ωB97X-D3(BJ) predicts that gaseous GeFI2⁺ (singlet, cation of: fluorodiiodogermyl radical) has a harmonic frequency 1 of 6 (lowest to highest) of 75 cm⁻¹, a harmonic frequency 2 of 6 (lowest to highest) of 134 cm⁻¹, a harmonic frequency 3 of 6 (lowest to highest) of 174 cm⁻¹, a harmonic frequency 4 of 6 (lowest to highest) of 237 cm⁻¹, a harmonic frequency 5 of 6 (lowest to highest) of 382 cm⁻¹ and a harmonic frequency 6 of 6 (lowest to highest) of 792 cm⁻¹.
PBEsol on rescaled r2SCAN geometries predicts that a substrate-free layer, 1.89 nm thick, parallel to the (111) plane of Al3Sc in Pm-3m (8 layers of atoms, upper face decorated with ordered nitrogen adatoms (3.5 nm⁻²), J ∥ [1-21], T = 300 K) (remark: not checked against measurements) has a ballistic conductance per unit width at E − E_F = -0.2 eV of 9.72 G₀/nm, a ballistic conductance per unit width at E − E_F = -0.1 eV of 8.65 G₀/nm, a ballistic conductance per unit width at E − E_F = +0.1 eV of 7.49 G₀/nm and a ballistic conductance per unit width at E − E_F = +0.2 eV of 7.93 G₀/nm.
DFT-LDA predicts that polar orthorhombic (Pca21) ZrO2 with La on 6.25% of the cation sites and F on 3.12% of the anion sites (relaxed lattice parameters and positions (zero stress), one Zr30La2O62F2 SQS, no configurational averaging) (remark: not checked against measurements) has an isotropic aggregate bulk modulus, (K_V + K_R)/2 of 217 GPa and a Hill-averaged shear modulus of 99 GPa.
ωB97M-V//ωB97X-D3(BJ) gives the gas-phase reaction HfCpCl3 + SiF(OH)(OSiH3)2 → Hf(OSiF(OSiH3)2)Cl3 + CpH (second reactant: a molecular model of a silanol beside a fluoride; surface modeled: silica) (remark: not checked against measurements; another of the model's groups binds in the highest saddle, which may lie too low) an enthalpy of the singlet transition state relative to the separated reactants at 298 K of 52.5 kJ/mol.
DLPNO-CCSD(T)/CBS//B3LYP-D4 plus ωB97M-V/SMD solvation gives the hydrolysis in liquid water of the Si–O linkage of a Si(CH3)2F-OSiH3 cluster representing a low-dielectric-constant organosilicate (3 additional explicit water molecules, pure water, associative mechanism) (remark: this method missed its lab check; the change with temperature is unreliable; a lower path may exist) a decadic logarithm of the Eyring–Polanyi rate per bond in s⁻¹ at 80 °C in neat water of -6.6 and a decadic logarithm of the Eyring–Polanyi rate per bond in s⁻¹ at 160 °C in neat water of -4.7.
ωB97M-V//ωB97X-D3(BJ) predicts that the gas-phase dissociation AsCl2(OtBu)⁺ → AsCl(OtBu)⁺ + Cl (remark: not checked against measurements; the ion is at best metastable) has a dissociation energy D_0 of 1.18 eV.
CCSD(T)//ωB97X-D3(BJ) gives the H-loss channel forming SiCl2⁻ in DEA to gaseous SiHCl2 (remark: not checked against measurements) a thermodynamic threshold energy at 0 K of 0.82 eV.
r2SCAN with semicore states predicts that an In atom (bonded to 5 O at 2.09 to 2.31 Å) in a-In-Ga-O (cation ratio In:Ga = 1:1) (defect-free, melt-quenched sample 2) (remark: such values missed their lab check, which had only other elements; a learned potential made the glass) has a ¹¹⁵In quadrupolar coupling constant C_Q of -242 MHz.
r2SCAN+rVV10 predicts that the etch step *MoBr + *Br → MoBr2(g) (the Mo is an adatom, and takes Br from the terrace) on Mo(110) with 3.6 Br per nm² on its terrace (1.12 nm² cell) (remark: the open-shell product is less sure) has a zero-point energy correction to the reaction energy, products separated of -0.04 eV.
HSE06 hybrid DFT gives the B_Si–C_i pair in diamond cubic Si (most favourable atomic arrangement for each defect charge) an acceptor ionization energy (0/-) of 1.11 eV, a pressure dependence of the (0/-1) level above E_V, d(E_T − E_V)/dP of -11 meV/GPa and a linear pressure coefficient of E_CBM − ε(0/-1) of -6 meV/GPa.
r2SCAN meta-GGA predicts that an O atom (bonded to 3 In and 1 Zn; 2.81 Å from the defect) at interstitial H (charge +1; as a hydroxyl; nearest metals Zn at 2.5 Å, In at 2.7 Å, In at 2.8 Å, In at 3.2 Å and In at 3.2 Å) in amorphous In-Ga-Zn oxide (In:Ga:Zn = 2:1:1) (remark: not checked against measurements; a learned potential made the glass; without the cell's charged background, about 0.2 eV higher per unit of positive charge; with the core hole its sign may differ) has an initial-state ΔBE(O 1s) vs. the O mean in the defect-free film of 0.28 eV and an initial-state O 1s core-level shift (CLS) from the same atom's binding energy in the pristine structure of 0.00 eV.
ωB97M(2)//PBE0-D3(BJ) predicts that the gas-phase reaction GeH3Cl → GeH3 + Cl has a bond dissociation enthalpy, ΔH_298 of 402.3 kJ/mol.